Calculated properties

1. tetragonal InCoFe6 [P4/mmm]: r²SCAN elongation of the Wulff shape 1, Wulff shape flatness 1.131, surface area fraction of the dominant form on the equilibrium crystal shape 25 %, area-averaged γ of the equilibrium crystal shape (ECS) 2.02 J/m², energy of formation for a particle 5 nanometres in size 0.225 eV atom⁻¹, sphericity (Wulff construction) 0.96
2. rhombohedral Y2TeS [R3m]: r²SCAN elongation of the Wulff shape 1.01, Wulff shape flatness 1, surface area fraction of the dominant form on the equilibrium crystal shape 56 %, area-averaged γ of the equilibrium crystal shape (ECS) 0.823 J/m², energy of formation for a particle 5 nanometres in size -1.763 eV atom⁻¹, sphericity (Wulff construction) 0.92
3. HfZr3N [Pmn21]: r²SCAN elongation of the Wulff shape 1.05, Wulff shape flatness 1.06, surface area fraction of the dominant form on the equilibrium crystal shape 35 %, area-averaged γ of the equilibrium crystal shape (ECS) 1.967 J/m², energy of formation for a particle 5 nanometres in size -0.529 eV atom⁻¹, sphericity (Wulff construction) 0.96
4. orthorhombic Mo2VNbB4 [Amm2]: r²SCAN elongation of the Wulff shape 1.05, Wulff shape flatness 1.01, surface area fraction of the dominant form on the equilibrium crystal shape 51 %, area-averaged γ of the equilibrium crystal shape (ECS) 3.136 J/m², energy of formation for a particle 5 nanometres in size -0.442 eV atom⁻¹, sphericity (Wulff construction) 0.94
5. orthorhombic Ti4MgN5 [Immm]: r²SCAN elongation of the Wulff shape 1.02, Wulff shape flatness 1, area-averaged γ of the equilibrium crystal shape (ECS) 1.41 J/m², energy of formation for a particle 5 nanometres in size -1.677 eV atom⁻¹, sphericity (Wulff construction) 0.81
6. rhombohedral LaB2C [R-3m]: r²SCAN elongation of the Wulff shape 1, Wulff shape flatness 1.08, surface area fraction of the dominant form on the equilibrium crystal shape 46 %, area-averaged γ of the equilibrium crystal shape (ECS) 1.26 J/m², energy of formation for a particle 5 nanometres in size -0.389 eV atom⁻¹, sphericity (Wulff construction) 0.93
7. rhombohedral TaFeMn2O6 [R3]: r2SCAN+U elongation of the Wulff shape 1
8. tetragonal In2Co5Tc [I4/mmm]: r²SCAN elongation of the Wulff shape 1, Wulff shape flatness 1.02, surface area fraction of the dominant form on the equilibrium crystal shape 34 %, area-averaged γ of the equilibrium crystal shape (ECS) 1.61 J/m², energy of formation for a particle 5 nanometres in size 0.333 eV atom⁻¹, sphericity (Wulff construction) 0.95
9. D019 GaTi3 [P6_3/mmc]: r2SCAN+rVV10 elongation of the Wulff shape 1.04, Wulff shape flatness 1, surface area fraction of the dominant form on the equilibrium crystal shape 49 %, area-averaged γ of the equilibrium crystal shape (ECS) 2.316 J/m², energy of formation for a particle 5 nanometres in size -0.068 eV atom⁻¹, sphericity (Wulff construction) 0.97
10. tetragonal Nb2SrK2O7 [I4/mmm]: r2SCAN+rVV10 elongation of the Wulff shape 1, Wulff shape flatness 2.64, surface area fraction of the dominant form on the equilibrium crystal shape 59 %, area-averaged γ of the equilibrium crystal shape (ECS) 0.62 J/m², energy of formation for a particle 5 nanometres in size -2.861 eV atom⁻¹, sphericity (Wulff construction) 0.77
11. monoclinic CoFeSi2 [P2_1]: r²SCAN elongation of the Wulff shape 1.01, Wulff shape flatness 1.02, area-averaged γ of the equilibrium crystal shape (ECS) 2.235 J/m², energy of formation for a particle 5 nanometres in size -0.209 eV atom⁻¹, sphericity (Wulff construction) 0.95
12. orthorhombic Ru3ZrO8 [Immm]: r²SCAN elongation of the Wulff shape 1.29, Wulff shape flatness 1.012, area-averaged γ of the equilibrium crystal shape (ECS) 1.27 J/m², energy of formation for a particle 5 nanometres in size -1.623 eV atom⁻¹, sphericity (Wulff construction) 0.88
13. monoclinic Zr2HfC2 [C2/c]: r²SCAN elongation of the Wulff shape 1.11, Wulff shape flatness 1.01, surface area fraction of the dominant form on the equilibrium crystal shape 56.2 %, area-averaged γ of the equilibrium crystal shape (ECS) 1.93 J/m², energy of formation for a particle 5 nanometres in size -0.583 eV atom⁻¹, sphericity (Wulff construction) 0.85
14. monoclinic GaRbSe2 [C2/c]: r2SCAN+rVV10 elongation of the Wulff shape 2.61, Wulff shape flatness 1, surface area fraction of the dominant form on the equilibrium crystal shape 44 %, area-averaged γ of the equilibrium crystal shape (ECS) 0.25 J/m², energy of formation for a particle 5 nanometres in size -1.035 eV atom⁻¹, sphericity (Wulff construction) 0.829
15. ZrMoAl [Amm2]: r²SCAN elongation of the Wulff shape 1.05, Wulff shape flatness 1.041, area-averaged γ of the equilibrium crystal shape (ECS) 2.18 J/m², energy of formation for a particle 5 nanometres in size -0.066 eV atom⁻¹, sphericity (Wulff construction) 0.97
16. Ce4GeTe3 [I4/mmm]: r2SCAN+rVV10 elongation of the Wulff shape 1, Wulff shape flatness 1, area-averaged γ of the equilibrium crystal shape (ECS) 0.753 J/m², energy of formation for a particle 5 nanometres in size -1.321 eV atom⁻¹